Simulation summary

Al3 Ga3 N5 P1 (space group P3m1, no. 156), uniaxially strained by -0.5% along [11̄00] | PET-MAD-S 1.6 (machine-learned potential) | volume 12.1 Å³ per atom
Cd1 O2 Sn1 (space group P4mm, no. 99) | PBE+D3(BJ) | electron effective mass 0.36 electron masses